| Crystal | Symmetry | System | Method | Remark | Result | expt. |
|---|---|---|---|---|---|---|
| Ca1 Co1 Ge2 Ni1 | No. 119 | (001)-plane biaxial strain: -3%, cell clamped out of plane | GGA-PBEsol | - | magnetic moment 0.00 μ_B/atom | - |
| Nb2 Pt1 S4 Se2 | No. 12 | -2.4% (010) biaxial strain | rVV10 | - | electronic DOS in a window of about ±0.2 eV centered on the Fermi energy 0.186 states/eV per atom; strain energy 9.163 meV/atom; mean in-plane normal stress in the tension-positive convention -3.100 GPa | - |
| Ta1 Ti1 | No. 129 | +3% (100) biaxial strain | WC | - | electronic DOS in a window of about ±0.2 eV centered on the Fermi energy 1.885 states/eV per atom; average band velocity magnitude at E$_{F}$ 3.142 10⁵ m/s; strain energy 15.63 meV/atom; mean in-plane normal stress in the tension-positive convention 4.309 GPa | - |
| Ga2 Se2 Te1 | No. 109 | -0.5% (100) biaxial strain | MS-PBEl | - | theoretical energy gap 2.02 eV | - |
| Ga1 In1 La2 | No. 123 | - | TM | - | electronic DOS in a window of about ±0.2 eV centered on the Fermi energy 0.540 states/eV per atom; average band velocity magnitude at E$_{F}$ 3.359 10⁵ m/s | - |
| Ge1 Sc1 Te4 | No. 36 | P = 1.5 GPa | rev-vdW-DF2 | - | electronic DOS in a window of about ±0.4 eV centered on the Fermi energy 0.430 states/eV per atom | - |
| Cd2 Pb1 Se4 Zn1 | No. 8 | - | DFT-LDA | doubtful: it includes the strain energy of another functional's geometry | E$_{form}$ -0.42 eV/atom | - |
| S | P3221 | at 1.5 GPa | r²SCAN0 | - | theoretical energy gap 3.95 eV | S (Fddd) at ambient pressure: band gap = 2.5 eV |
| Ag1 Bi2 Cu1 O2 Se2 | No. 115 | - | TASK | - | hole eff. mass (directional harmonic avg.) 0.612 m₀ | - |
| P1 Ta1 | No. 109 | -3% (100) biaxial strain | DFT-LDA | - | strain energy 30.77 meV/atom; mean in-plane normal stress in the tension-positive convention -11.11 GPa | - |
| C$_{4}$H$_{8}$N$_{10}$O$_{8}$ | No. 2 | -1.6% (010) biaxial strain | ωB97X | - | theoretical min. direct gap 8.641 eV | - |
| Sc2NbB6 | P6/mmm | - | PET-OMAD-S (machine-learned potential) | without LO-TO splitting | highest phonon wavenumber at q = 0 (without LO–TO splitting) 796 cm-1 | - |
| Ta3W2Mo4 | P-3m1 | - | EAM (force field) | - | bulk modulus B$_{0}$ 247 GPa | - |
| Ga1 Ni1 Se2 | No. 115 | P = 6 GPa | r²SCAN | - | electronic DOS in a window of about ±0.2 eV centered on the Fermi energy 0.615 states/eV per atom; average band velocity magnitude at E$_{F}$ 3.148 10⁵ m/s | - |
| Bi3 La6 P1 Se2 | No. 12 | - | MACE-MPA-0 (machine-learned potential) | without LO-TO splitting | highest phonon wavenumber at q = 0 (without LO–TO splitting) 208 cm-1 | - |
| Ge2 Hf1 O8 Ti1 | No. 82 | - | rSCAN | - | theoretical min. direct gap 3.000 eV | - |
| Al1 B1 Ga2 P3 Sb1 | No. 156 | +0.75% (0001) biaxial strain | HSE | - | electronic DOS in a window of about ±0.2 eV centered on the Fermi energy 0.061 states/eV per atom | - |
| MnP-type IrSi | No. 62 | - | BLYP | - | electronic DOS in a window of about ±0.2 eV centered on the Fermi energy 0.440 states/eV per atom | - |
| Br4 Cs2 I2 S1 | No. 139 | - | PBEsol+D3(BJ) | - | theoretical min. direct gap 1.320 eV | - |
| As1 W1 | No. 109 | - | PET-OMat-S (machine-learned potential) | without LO-TO splitting | highest phonon wavenumber at q = 0 (without LO–TO splitting) 267 cm-1 | - |
| BaMn2Pb2 | I4/mmm | - | GGA-PBEsol | - | magnetic moment 0.00 μ_B/atom | - |
| Be1 Se1 | No. 194 | P = 8 GPa | HLE16 | - | conduction-band effective mass 0.41 m₀ | - |
| Ni3 W1 | No. 194 | +2.4% (11-20) biaxial strain | PET-OMat-S (machine-learned potential) | - | strain energy 15.98 meV/atom; mean in-plane normal stress in the tension-positive convention 8.879 GPa | - |
| Al1 Nb2 Ti1 | No. 131 | - | r²SCAN | - | atomic volume 17.2 Å^3/atom | - |
| P1 Zn4 | No. 221 | - | vdW-DF-cx | - | electronic DOS in a window of about ±0.2 eV centered on the Fermi energy 0.365 states/eV per atom; single-crystal elastic constant C11 130.6 GPa; single-crystal elastic constant C12 10.38 GPa; single-crystal elastic constant C44 -6.05 GPa | - |
| Se5 Sn6 | No. 12 | - | MACE-MPA-0 (machine-learned potential) | - | E$_{form}$ -0.34 eV/atom | - |
| BaMg2P2O8 | P-3 | -3% biaxial strain in the (0001) plane, other dimensions held | rSCAN | doubtful | hole eff. mass (directional harmonic avg.) 4.952 m₀ | - |
| Ca1 Hf1 N2 | No. 59 | - | HSE | - | theoretical energy gap 2.83 eV | - |
| Ge2 Ir3 Si1 Ta3 | No. 189 | - | r²SCAN | - | E$_{form}$ -0.53 eV/atom | - |
| Nb1 Pd6 V1 | No. 187 | - | DFT-LDA | - | magnetic moment 0.15 μ_B/atom | - |
| Mo3 S7 Se1 V1 | No. 156 | - | PBEsol+DMFT | - | largest paramagnetic-state d-shell local moment at long times 0.487 μB; maximum equal-time d-shell moment 1.815 μB; quasi-particle mass in units of the bare band mass 1.456 | - |
| Ca1 F1 O1 | No. 12 | +3.6% (001) biaxial strain | r²SCAN | - | atomic volume 13.5 Å^3/atom | - |